Calculated properties

Crystal; Symmetry; Functional; Mean net atomic charge of Sc from Bader analysis [e]; Mean net atomic charge of Rh from Bader analysis [e]; Mean net atomic charge of Al from Bader analysis [e]
Sc6Rh2Al; Immm; r²SCAN; 1.21; -2.53; -2.18